## NbRhCoGa(110) surface [F-43m, #216], film thickness 4.3 Å
r2SCAN results
density of states within about 0.2 eV of the Fermi level: 0.767 states/eV per atom
spin polarisation near the Fermi level: -12.52 %
largest spin moment on one atom: 0.766 μB

## ScAgSe2(100) surface [P2_12_12_1, #19], film thickness 6.0 Å
HISS+SOC results
calculated band gap: 2.4 eV

## MgCoF5 [C2/c, #15]
r2SCAN+rVV10 results
remark: not the ground state
largest spin moment on one atom: 3.187 μB

## Ti5MnIr6 [Immm, #71], neutral vacancy on the iridium sublattice (13-fold site), 24-atom supercell, referenced to the pure elements
r2SCAN results
remark: doubtful: it includes the strain energy of another functional's geometry
defect formation energy: 2.7 eV

## CdGaAsSe [R3m, #160]
PBEsol results
shear modulus (Hill average): 26.78 GPa
Young's modulus (Hill average): 69.84 GPa
elastic constant C11: 96.03 GPa
elastic constant C12: 38.07 GPa
elastic constant C13: 36.98 GPa
elastic constant C33: 119.5 GPa

## CaY3Bi4 [P2/c]
HSE06 results
calculated band gap: 0.0 eV

## WPd12Sn3 [P4/mmm, #123], neutral tungsten on the tin site (site 2 of 2), 32-atom supercell, referenced to the pure elements
mBEEF results
remark: doubtful: it includes the strain energy of another functional's geometry
defect formation energy: 3.2 eV

## NiAgCu2 [R3m], (11-20) surface, 7.9 Å film
LDA results
net moment: 0.1 μB per atom